Calculated properties

Formula & Symmetry & Case & Functional & Remark & Result & experiment \\
\hline
In2CS(11-20) slab & R3m & slab thickness = 7.7 Å & DFT (LDA) & - & electron affinity 4.68 eV & - \\
L12 InAg3(111) slab & - & slab thickness = 14.7 Å & DFT (LDA) & doubtful & density of states within about 0.2 eV of the Fermi level 0.452 states/eV per atom & - \\
ordered Ge0.5Si0.5O2 & I-4 & Sb_Si defect, site fraction 1/5 & PBE+D3(BJ) & doubtful: it includes the strain energy of another functional's geometry & substitution energy 6.22 eV & - \\
K2Se3 & Cc & Vac_Se^{0} defect (7-fold site), 30-atom host supercell, K-rich regime & DFT (LDA) & - & formation energy -0.59 eV & - \\
AlGaInAs3(010) slab & Imm2 & slab thickness = 4.1 Å & HSE06@PBE & - & electron affinity 3.53 eV & - \\
tetragonal GeO2(101) slab & - & slab thickness = 12.1 Å & rigid-ion Morse (force field) & - & surface energy 2.14 J/m² & - \\
HfNbAl6 & C2/m & Sn substituting for Al (next to 8 Al, 3 Hf and 1 Nb), 1 in 18 & DFT-PBEsol & doubtful: it includes the strain energy of another functional's geometry & substitution energy 0.31 eV & - \\
Si5C3 & P1 & Vac_C^{0} defect (site 3 of 3), 32-atom host supercell, C-rich regime & DFT-PBEsol & doubtful: it relaxed to a cell whose proportions differ from the given one's by over 8% & formation energy 0.51 eV & - \\
InGaS2 & R3m & sheet, 2 layers & vdW-DF & - & hole mass (harmonic mean over directions) 3.506 m_e & - \\
WZrK2O6 & P4/mmm & - & r²SCAN+rVV10 & doubtful & density of states within about 0.4 eV of the Fermi level 0.080 states/eV per atom & - \\
Bi2Te3 & R-3m & two-dimensional crystal, thickness of 2 layers & r²SCAN+D4 & - & electron affinity 4.34 eV & Bi2Te3 (R-3m): electron affinity 5.2 eV \\
NbTaSc2O8 & P2 & - & SevenNet-0 (machine-learned potential) & - & elastic Debye temperature 477.7 K & - \\